DFT results

- FePt6Ni5 [Cmmm], neutral Pt vacancy (next to 1 Fe, 7 Ni and 4 Pt), 36-atom cell: r²SCAN average outward breathing displacement of the defect's nearest neighbours -0.056 Å, largest host-atom relaxation distance 0.087 Å
- rhombohedral Mo3V2 [R-3m], neutral Mo vacancy defect (Va_Mo) (next to 2 Mo and 6 V), 35-site supercell: r²SCAN average outward breathing displacement of the defect's nearest neighbours -0.047 Å, largest host-atom relaxation distance 0.066 Å
- monoclinic ScYGe2O7 [C2], neutral Sc on the Ge site (ScGe), 33-site supercell: HSE06 average outward breathing displacement of the defect's nearest neighbours 0.192 Å, largest host-atom relaxation distance 0.772 Å
- trigonal Sn2NiLa6 [P31m], neutral Sn vacancy defect (VSn), 27-site supercell: r²SCAN (remark: doubtful: the cells may differ in a second way, such as a distortion that only some of them made, so their differences needn't come from the stated change) average outward breathing displacement of the defect's nearest neighbours 0.001 Å, largest host-atom relaxation distance 0.576 Å
- tetragonal Zr2HfSc [P4/mmm], neutral Sc on the Hf site (ScHf), 32-site supercell: r²SCAN average outward breathing displacement of the defect's nearest neighbours 0.040 Å, largest host-atom relaxation distance 0.047 Å
- chalcopyrite CuGaTe2 [I-42d], neutral Cu vacancy, 32-atom cell: r²SCAN average outward breathing displacement of the defect's nearest neighbours -0.109 Å, largest host-atom relaxation distance 0.113 Å
- hexagonal Ni3Pt2Y [P6/mmm], neutral Y on the Pt site (YPt), 36-site supercell: PBEsol average outward breathing displacement of the defect's nearest neighbours 0.084 Å, largest host-atom relaxation distance 0.204 Å
- Mg2ScPd3 [P4/mmm], neutral Pd vacancy (next to 8 Mg and 6 Pd), 48-atom cell: r²SCAN average outward breathing displacement of the defect's nearest neighbours 0.004 Å, largest host-atom relaxation distance 0.070 Å
- orthorhombic Al7Ni5Ca [Imm2], neutral Ca on the Al site (CaAl) (next to 6 Al and 4 Ni), 26-site supercell: r²SCAN average outward breathing displacement of the defect's nearest neighbours 0.112 Å, largest host-atom relaxation distance 0.215 Å
- MgScNO [P4/mmm], neutral Mg vacancy, 32-atom cell: r²SCAN average outward breathing displacement of the defect's nearest neighbours 0.141 Å, largest host-atom relaxation distance 0.167 Å
- hexagonal IrCsS2 [P63/mmc], neutral S vacancy defect (VS), 32-site supercell: r²SCAN average outward breathing displacement of the defect's nearest neighbours 0.010 Å, largest host-atom relaxation distance 0.072 Å
- monoclinic AlAg3 [C2/c], neutral Ag vacancy defect (VAg) (next to 8 Ag and 4 Al), 32-site supercell: r²SCAN average outward breathing displacement of the defect's nearest neighbours -0.050 Å, largest host-atom relaxation distance 0.117 Å